First-principles data

PbGeSe2, sheet by PBE (remark: doubtful) => electron affinity 4.21 eV
monoclinic Pb5SnO6 [Pm], sheet, 2 layers by LDA (remark: doubtful) => electron affinity 2.60 eV
antifluorite dilithium telluride, (311)-oriented surface, 11.8 Å film by PBE => electron affinity 2.35 eV
tetragonal LiOH (anhydrous lithium hydroxide) [P4/nmm], sheet, 1 layer by HSE06@PBE => electron affinity 0.97 eV
monoclinic BiSbSeTe2 [P2/m], sheet, 2 layers by r2SCAN => electron affinity 4.44 eV
monoclinic W2MoS6 [Cm], sheet, 2 layers by LDA (remark: doubtful) => electron affinity 4.25 eV
wurtzite AlN [P63mc], (10-10) surface, 13.5 Å film by HSE06@PBE => electron affinity 2.63 eV; vs observed: AlN (wurtzite, P63mc): electron affinity 1.9 eV (298 K)
hexagonal Na2ThF6 [P-62m], (10-10)-oriented surface, 15.6 Å film by HSE06 => electron affinity 0.83 eV